Formula; Case; Method; Remark; NQCC C_Q for ¹⁷O [MHz]; EFG tensor asymmetry
InGaZnO4 (amorphous); "O atom (bonded to 1 In, 1 Ga and 2 Zn; 2.75 Å from the defect) at an O vacancy (charge +2; the missing O was bonded to 2 In and 2 Zn; nearest metals Zn at 2.0 Å, In at 2.2 Å, In at 2.5 Å, Zn at 2.6 Å and Ga at 3.1 Å)"; r2SCAN; "such values missed their lab check; a learned potential made the glass; includes a lasting rearrangement of the glass"; -2.85; 0.65